With r2SCAN+rVV10 shifted to the HSE06 gap, we obtain for C7H7BrN2O [P21] a refractive index in the long-wavelength limit of 1.79, a high-frequency relative permittivity of 3.21, a refractive index at 589 nm of 1.84, a birefringence in the long-wavelength limit of 0.134, a double refraction for 589 nm light of 0.157 and a constringence of 23.
Calculations on C₁₀H₁₄Cl₆N₄Sn [P1̄, #2] with r2SCAN+rVV10 yield a mean atoms-in-molecules (AIM) basin volume for Sn of 12.5 Å3, a mean atoms-in-molecules (AIM) basin volume for C of 9.9 Å3, a mean atoms-in-molecules (AIM) basin volume for N of 14.4 Å3, a mean atoms-in-molecules (AIM) basin volume for H of 4.9 Å3 and a mean atoms-in-molecules (AIM) basin volume for Cl of 31.7 Å3.